Calculated properties

WMoO6 (Imma), +1.5% uniaxial strain along [010] by r²SCAN => uniaxial stress (+ tensile, − compressive) 6.871 GPa
Al4 Co1 Ga4 Gd2 (P4/mmm) by PBE => density of states within about 0.4 eV of the Fermi energy 0.420 states/eV per atom, spin polarization around the Fermi energy -19.06 %, largest atomic spin magnetic moment 6.778 μ_B
Ba2BiTaO6 (R-3), +1.6% biaxial strain in the (0001) plane, other dimensions held by SevenNet-0+D3(BJ) (machine-learned potential) => E_strain 7.720 meV atom⁻¹, average in-plane normal stress (+ tensile, − compressive) 4.647 GPa
Hf1 Nb1 (P2₁/m) by PBE => density of states within about 0.2 eV of the Fermi energy 1.376 states/eV per atom, avg. Fermi velocity vF 2.829 10⁵ m/s